[PBE0-1/3] TeSe2 (R-3m): theoretical Eg^dir = 1.112 eV
[r2SCAN+rVV10] Mg3La3CoPd2 (P-62m): atomic volume = 23 A^3/atom
[DFT-PBEsol] cubic SiC₂N₄ (Pn-3m), +2.4% biaxial strain in the (111) plane: E_onset (α = 10 μm⁻¹) = 4.312 eV, reflectance (589 nm) = 8.164 %, n(589 nm) = 1.800, 589 nm extinction coefficient = 0.000, n(193 nm) = 1.212, 193 nm extinction coefficient = 1.181
[PET-OMAD-S (machine-learned potential)] tetragonal Pd₅GeP (P4/mmm): B0 = 179 GPa
[GFN1-xTB (tight binding)] monoclinic ordered Al₀.₈Ga₀.₂P₀.₆As₀.₄ (Cm) (remark: without LO-TO splitting): top zone-centre optical mode = 408 cm-1
[PET-OMat-S (machine-learned potential)] cubic LiTiRhSn (F-43m): B0 = 129 GPa
[rVV10] USiS (P4/nmm): DOS within ~0.2 eV of EF = 1.580 states/eV per atom, spin polarization near the Fermi level = 75.76 %, largest single-site spin moment (m_max) = 1.955 Bohr magnetons
[DFT-PBEsol] tetragonal NaAgTlPO₄ (I-4): atomic volume = 14 A^3/atom
[HSE12] tetragonal Pd₂Co₃Pt₂Ni (I-4m2), on the lattice of Fe2Co3Pt2Ni: theoretical Eg = 0.0 eV
[rSCAN] monoclinic Fe₂Co₂Al₇ (C2/m): DOS within ~0.4 eV of EF = 0.379 states/eV per atom, spin polarization near the Fermi level = -30.84 %, largest single-site spin moment (m_max) = 1.998 Bohr magnetons
[RPA@r2SCAN] hexagonal Hf₄NiGaN₂ (P-6m2): ΔEf = -1.0 eV/atom
[DFT-PBEsol] TaIr3Al2 (P4/mmm): DOS within ~0.2 eV of EF = 0.265 states/eV per atom, GH = 144.5 GPa, Hill Young's modulus EH = 367.2 GPa, C11 = 476.6 GPa, C12 = 144.6 GPa, C13 = 185.2 GPa
[DFT-PBEsol] trigonal Cs₂CeI₆ (P-3m1): C13 = 5.20 GPa, C33 = 17.40 GPa, C44 = 1.71 GPa, VRH Poisson's ratio = 0.337, polycrystalline longitudinal elastic wave velocity vl = 1.802 km/s, speed of sound (shear waves, polycrystal) = 0.894 km/s
[TASK] monoclinic Ag₂CdSiS₂Se₂ (C2): effective mass of electrons = 0.22 m₀
[DFT-HSE06] trigonal In₂AlP₂As (P3m1), +0.8% biaxial strain in the (0001) plane: cell length a = 4.145 Å, unit cell dimension c = 20.15 Å, density = 4.361 g/cm³, avg. NN distance rNN = 2.492 Å, minimum distance from P to its nearest neighbors = 2.359 Å, maximum first-shell P–neighbour separation r_max = 2.566 Å
[DFT (LDA)] Hg3S2Se (P63mc) (remark: doubtful: it includes the strain energy of another functional's geometry): ΔEf = -0.2 eV/atom
[DFT-HSE06] trigonal Pd₃In₂ (P-3m1): ΔEf = -0.6 eV/atom
[DFT-r2SCAN] orthorhombic ordered InAs₀.₂₅Sb₀.₇₅ (Fmm2): atomic volume = 33 A^3/atom
[SevenNet-0 (machine-learned potential)] orthorhombic Mo₂WCo₅Ni₄ (Pmm2), at 2 GPa: atomic volume = 12 A^3/atom
[DFT-r2SCAN] monoclinic SnGe₅SeTe₅ (Cm), +1.5% uniaxial strain along [001]: maximum first-shell Sn–neighbour separation r_max = 3.392 Å, mean transverse normal strain = -0.551 %
[HISS] tetragonal Pt₂CoAl₄ (P4/mmm): atomic volume = 15 A^3/atom
[DFT-r2SCAN] tetragonal SrCuH₄ (I4/mcm): atomic volume = 12 A^3/atom
[DFT-r2SCAN] WAlO4 (Cmmm): density = 7.656 g/cm³, avg. NN distance rNN = 1.895 Å; vs experiment: WAlO4 (C2/m): density 7.69 g/cm³ (single crystal)
[DFT-PBEsol] orthorhombic ordered CsCaAs₀.₂₅P₀.₂₅Sb₀.₅ (Aem2): reciprocal of the direction-averaged inverse hole effective mass = 2.580 m₀